DFT results

crystal & symmetry & system & functional & remark & result \\
\hline
adlayer of Me-amd on Al-terminated RuAl(100) & - & 1.61 nm² cell, Me-amd: N,N'-dimethylacetamidinate & r2SCAN+rVV10//rev-vdW-DF2 & not checked against measurements; at best metastable in rev-vdW-DF2; a forced packing, past saturation & mean energy of formation per adspecies at a surface density of 5.0 nm⁻², relative to CH$_4$(g), NH$_3$(g) and H$_2$(g) 4.25 eV \\
ZrSi & Cmcm & Zr on Si's site & r2SCAN + dilute-defect thermodynamics & not checked against measurements & apparent activation energy of defect formation at 300 °C in the perfectly stoichiometric compound 5.19 eV; E$_f$^eff (300 °C, 0.2 at.% excess Si) 8.48 eV; E$_f$^eff (300 °C, 0.2 at.% excess Zr) 0.65 eV \\
YRh5 & P6/mmm & r2SCAN structure & PBEsol + Boltzmann transport with a constant mean free path & not checked against measurements & transverse orbital magnetoresistance Δρ/ρ at Bλ = 100 T nm (averaged over three axes) 3.8 %; transverse orbital magnetoresistance Δρ/ρ at Bλ = 1000 T nm (averaged over three axes) 65 %; relative resistivity change from orbital motion in a longitudinal magnetic field, averaged over three axes at Bℓ = 100 T nm 1.8 %; relative resistivity change from orbital motion in a longitudinal magnetic field, averaged over three axes at Bℓ = 1000 T nm 24 % \\
hexagonal La$_2$O$_3$ & - & lanthanum–oxygen divacancy, charge -2, spin 1/2, on the O site with 4 La at a mean 2.39 Å, about Cs symmetry, nucleus: La with 7 O at 2.36 to 2.75 Å, 5.51 Å from the atom with the most spin & DD-PBE0 on HSE06 geometries & - & net unpaired spin inside the atomic Voronoi polyhedron 0.001 electrons \\
wurtzite InN & P6$_3$mc & O dopant on a N site, charge +1 & r2SCAN + T-matrix & not checked against measurements; the defect's scattering is probably a little low; a weak resonance can come from the cell's size & phonon frequency at the scattering resonance 5.5 THz \\
wurtzite GaN with Sc on 8.33% of the cation sites & - & (0001) film at +2% biaxial strain, one quasi-random Ga44Sc4N48 cell, uniform polarization reversal through the layered hexagonal structure & r2SCAN+rVV10 & - & P$_{sp}$ (half the switching charge along c) 122.4 μC/cm2; average anion displacement relative to the cations 1.188 angstrom; path-averaged effective charge of an anion -3.05 e \\
gaseous SiF3(SMe)⁺ & - & doublet, cation of: trifluoro(methanethiolato)silane & ωB97X-D3(BJ) & - & zero-point vibrational energy (ZPVE) 1.317 eV \\
fcc Rh(100) surface with one Ru adatom per surface cell & - & 116 Å² surface cell & LAK + Boltzmann transport & the same calculation in r2SCAN missed its lab check; a lower electronic state was found but not used & diffuse scattering fraction 1 - p (0 for specular scattering) 0.670; (ρ$_{film}$ − ρ$_0$)·t/2 for a thick film with two identical surfaces 4.42 μΩ cm nm; per-defect diffuse scattering cross section 26.6 Å²; defect-induced increase in the resistivity-thickness product, scaled to a defect density of 1 nm⁻² 1.76 μΩ cm nm \\
acetylacetone (enol) adsorbed on hydroxylated monoclinic HfO2(-111), with 2.3 terminal OH, 2.3 bridging OH and 2.3 H2O per nm² & - & coverage 0.76 per nm², reacted: split into C5H7O2 (on Hf) and H (on O), 1 O-H bond opened & HSE06-D3//r2SCAN+rVV10 & not checked against measurements; other products may be lower & reaction energy for chemisorption from the gas, with reaction at the surface (negative = exothermic) -1.52 eV \\
gas-phase dissociative electron attachment e⁻ + In(vinyl) → In + C2H3⁻ & - & - & B2GP-PLYP-D3(BJ)//ωB97X-D3(BJ) & not checked against measurements & thermochemical reaction threshold ΔE(0 K) 2.02 eV \\
surface-bound C$_2$H$_5$ on the (110) facet of tungsten & - & 1.14 nm² cell & rev-vdW-DF2 & - & Φ(θ = 8.8 nm⁻²) 3.40 eV; Δq$_{Bader}$ per adsorbate (mean, negative for electron gain) at 8.8 nm⁻² -0.47 e \\
gaseous SnMe3(CF3) & - & - & PBE0-D3(BJ) & - & dipole moment μ 3.35 D; orbital energy of the HOMO -8.15 eV; calculated ΔE$_{HOMO}$-LUMO 7.65 eV; ZPE 318.9 kJ mol⁻¹; S⦵(298 K) 462 J/(mol K); harmonic frequency of the mode with the highest IR intensity 1094 cm^-1 \\
amorphous indium gallium zinc oxide with an atomic ratio of In:Ga:Zn = 1:1:2 & - & O atom (bonded to 1 In, 1 Ga and 1 Zn; 2.61 Å from the defect) at interstitial H (charge -1; as a hydroxyl; nearest metals Ga at 2.4 Å, In at 2.6 Å, Zn at 2.9 Å, Ga at 3.1 Å and Ga at 3.3 Å) & r2SCAN & not checked against measurements; a learned potential made the glass; metals trap two of the electrons, and in HSE06 such forms are almost never as stable as charge +1; includes a lasting rearrangement of the glass; without the cell's charged background, about 0.2 eV higher per unit of positive charge; with the core hole its sign may differ & initial-state oxygen 1s core-electron binding energy minus its mean value in the film without defects -0.31 eV; initial-state oxygen 1s core-electron binding energy minus that of the same atom without the defect -0.14 eV \\
otherwise H-saturated 4H-SiC(000-1) & - & reaction PH2* → PH* + H* (decomposition of an adsorbed fragment; the group's H moves to a surface C atom that is two bonds from its site) at two neighbouring top atoms (C-PH2 and bare C), 0.98 nm² cell & HSE06-D3(BJ)//r2SCAN+rVV10 with a ωB97M-V cluster correction & r2SCAN+rVV10 missed its lab check on barriers & activation energy barrier (E$_a$) 0.66 eV; reverse reaction barrier 1.66 eV \\
Si$_{0.75}$Ge$_{0.25}$(001)-2×1 with co-adsorbed H on surrounding sites & - & reaction Si2H6(g) → SiH3* + SiH3* (dissociative adsorption) at the two atoms of one dimer (bare Si and bare Si), 2.41 nm² cell & transition-state theory on r2SCAN+rVV10 & this method missed its lab check on barriers; one random arrangement of the alloy & log rate (base 10, s⁻¹ per free site) with the gas at 1 Torr as the initial state, at 400 °C 1.0; log rate (base 10, s⁻¹ per free site) with the gas at 1 Torr as the initial state, at 600 °C 1.2; log rate (base 10, s⁻¹ per free site) with the gas at 1 Torr as the initial state, at 800 °C 1.4; log rate (base 10, s⁻¹ per free site) with the gas at 1 Torr as the initial state, at 1000 °C 1.5; log10 of the rate constant in s⁻¹ from the adsorbed state at 400 °C 9.0; log10 of the rate constant in s⁻¹ from the adsorbed state at 600 °C 9.8 \\
the aqueous cleavage of the B-N bond of B(OH)2-NHSiH3 (a cluster model of SiBN) by water (helped by H3PO4) & - & 3 further explicit waters, etchant at 1 mol/L, associative path & ωB97M-V/SMD//B3LYP-D4 & this method missed its lab check & G(reactant complex) − G(separated reactants) at 25 °C 21.7 kJ mol⁻¹; Gibbs free energy of the first transition state (B-O bond formation) relative to the separated reactants at 25 °C 60.7 kJ mol⁻¹; relative Gibbs energy of intermediate 1 (adduct, 25 °C, separated reactants = 0) 26.7 kJ mol⁻¹; Gibbs free energy of the second intermediate (adduct) relative to the separated reactants at 25 °C 15.3 kJ mol⁻¹; relative Gibbs energy of TS3 (B-N scission, 25 °C, separated reactants = 0) 27.5 kJ mol⁻¹; Gibbs energy ΔG of the post-reactive complex relative to the reactants at infinite separation (25 °C) -18.8 kJ mol⁻¹ \\
amorphous gallium zinc oxide with an atomic Ga:Zn ratio of 1:1 & - & Zn atom (bonded to 4 O; 3.64 Å from the defect) at an O vacancy holding two H (charge +2; as one H on metal and a hydroxyl; the missing O was bonded to 2 Ga and 1 Zn; nearest metals Ga at 1.7 Å, Ga at 2.1 Å, Zn at 2.2 Å, Zn at 3.3 Å and Zn at 3.5 Å) & r2SCAN & not checked against measurements; a learned potential made the glass; without the cell's charged background, about 0.2 eV higher per unit of positive charge; with the core hole its sign may differ & initial-state zinc 1s core-electron binding energy minus its mean value in the film without defects -0.22 eV; initial-state zinc 1s core-electron binding energy minus that of the same atom without the defect 0.12 eV \\
TiNiGe & Pnma & r2SCAN structure, axes b < a < c & LAK + Boltzmann transport with a constant mean free path & the same calculation in r2SCAN missed its lab check; so anisotropic that a polycrystal's value can lie far from the mean & low-field Hall coefficient R$_0$ for H ∥ a at T = 295 K -152 ×10⁻¹⁰ m³/C; ordinary R$_H$ at 295 K (H ∥ b, low-field limit, negative if electron-like) 54.2 ×10⁻¹⁰ m³/C; 295 K low-field ordinary Hall coefficient (B along c, electrons negative, holes positive) 67.9 ×10⁻¹⁰ m³/C; directionally averaged low-field Hall coefficient R$_0$ at T = 295 K -10.0 ×10⁻¹⁰ m³/C \\
the fifth transition state in the aqueous cleavage of the Si-N bond of Si(NHSiH3)2(OH)-NHSiH3 (a cluster model of silicon nitride) by water (helped by H3PO4) & - & 3 further explicit waters, etchant at 1 mol/L, associative path; at this point: Si-O breaks & B3LYP-D4/C-PCM & the vibrations don't confirm a saddle & interatomic distance r(Si-N) for the bond to the departing group 1.973 angstrom; imaginary frequency magnitude 30 cm^-1 \\
In & I4/mmm & body-centred tetragonal structure, in tension along [110], other stresses relaxed & RPBE & in r2SCAN the structure is unstable, or nearly so, even before it's strained & tensile stress (true) at 1% extension 0.00 GPa; tensile stress (true) at 2.5% extension 0.01 GPa; tensile stress (true) at 5% extension 0.11 GPa; tensile stress (true) at 7.5% extension 0.35 GPa; tensile stress (true) at 10% extension 0.67 GPa; tensile stress (true) at 12.5% extension 1.02 GPa \\
oxygen vacancy with incorporated sulfur near the interface between amorphous Al$_2$O$_3$ and the amorphous InGaZnO$_4$ beneath it & - & 2.0 Å into the amorphous Al2O3 from interface 1 & HSE06 & one site in one model; a lower structure may be missing; not checked against measurements & passivation reaction energy (negative if exothermic) exchanging atoms with orthorhombic S8 (Fermi level at mid-gap of amorphous InGaZnO4) 0.31 eV; energy of the passivation reaction with H$_2$S that releases H$_2$ (negative = exothermic), E$_F$ at midgap of amorphous InGaZnO$_4$ 0.74 eV \\
phosphorus incorporated at one Al lattice site 5.7 Å beneath the NiAl(100) surface (Al-terminated) & - & - & rev-vdW-DF2 & run without spin, though it may be magnetic & perpendicular height of phosphorus measured from the outermost atoms of the clean surface -5.75 angstrom; distance of P from the ideal lattice position 0.02 angstrom; minimum P–Ni interatomic distance 2.37 angstrom; minimum P–Al interatomic distance 2.85 angstrom; q$_{Bader}$(P) -0.44 e; greatest distance moved by a host atom 0.13 angstrom \\
neutral Zn atom interacting with a neutral Re atom in vacuum & - & lowest electronic state found, classical scattering by the repulsive part of the potential, by centre-of-mass energy & scalar-relativistic CCSD(T) & not checked against measurements; less sure, as one determinant describes the pair poorly & diffusion cross section at 100 eV 4.44 Å² \\
NbI$_2$(ads) → NbI(ads) + I(ads) on Si-terminated NbSi$_2$(10-12) & - & - & r2SCAN+rVV10//rev-vdW-DF2 & the same calculation in rev-vdW-DF2 missed its lab check; the surface itself rearranges & energy barrier for the surface reaction from the adsorbed initial state 0.34 eV \\
otherwise H-passivated Ge(110) surface & - & reaction CH3* + H* → CH4(g) (recombinative desorption) at two bonded surface atoms (Ge-CH3 and Sn-H), 1.36 nm² cell & r2SCAN+rVV10 & the surface rearranged as it relaxed & ZPE contribution to the activation energy -0.06 eV; zero-point vibrational energy (ZPVE) correction to the reaction energy for forming the separated products 0.03 eV \\
OH-terminated amorphous TiO$_2$ (4.1 OH nm⁻²) & - & reaction O-H* + HfCp2Cl2 → O-Hf(C5H5)Cl2* + CpH (with further changes of bonds; HfCp2Cl2 = dichlorobis(cyclopentadienyl)hafnium), 1.46 nm² cell, gas at 10 Pa & transition-state theory on rev-vdW-DF2//r2SCAN+rVV10 & this method missed its lab check on sticking probabilities; one patch of a glass that a learned potential made; with estimated vibrations & decadic logarithm of the rate coefficient in s⁻¹ for reaction out of the adsorbed state at 250 °C 6.3 \\
zinc blende GaN with In on 25% of the cation sites & - & stress-free, one quasi-random Ga36In12N48 cell & r2SCAN+rVV10 & not checked against measurements & ΔE vs. wurtzite (B4) 19.2 meV per formula unit \\
gas-phase dissociative electron attachment e⁻ + In(OEt) → In + OEt⁻ & - & - & B2GP-PLYP-D3(BJ)//ωB97X-D3(BJ) & not checked against measurements & thermochemical reaction threshold ΔE(0 K) 1.87 eV \\
conversion of adsorbed TiCl$_4$ and adsorbed SiH$_3$ into adsorbed TiCl$_3$ and adsorbed SiH$_3$Cl on Si-terminated C54-TiSi$_2$(111) & - & - & RPBE//rev-vdW-DF2 & this method puts whole depositions too far uphill; a pose with a barely broken bond is lower & reaction energy for separately adsorbed reactants and products -0.29 eV \\
phosphosilicate glass (P/Si molar ratio 0.125, simulated as Si$_{32}$P$_4$O$_{74}$) & - & reaction P-O + H2O → P-OH + H-O of one molecule with one P-O bond, at one 1.58 Å bond picked for a low transition state and for a low product, with the attacked P bonded to 4 O, and the leaving O to 1 P and 1 Si at an angle of 147° to the bond & r2SCAN+rVV10 & the glass is a bond-switching model & ΔZPE of the pre-reaction complex (vs. free molecule + bare glass) 0.11 eV \\
decomposition of surface-bound CH$_3$ to surface-bound CH$_2$ and hydrogen adatom on Ir(111) & - & - & RPBE//rev-vdW-DF2 & - & energy barrier for the surface reaction from the adsorbed initial state 0.45 eV \\
amorphous InGaZnO4 & - & O atom (bonded to 1 In, 1 Ga and 1 Zn; 1.73 Å from the defect) at interstitial H (charge +1; as a hydroxyl; nearest metals Ga at 2.3 Å, In at 2.6 Å, Ga at 2.6 Å, Zn at 2.7 Å and Ga at 2.9 Å) & LAK on r2SCAN geometries & such values missed their lab check; a learned potential made the glass; the sign means little, as η is near 1 & ¹⁷O NMR quadrupolar coupling parameter C_Q -3.71 MHz \\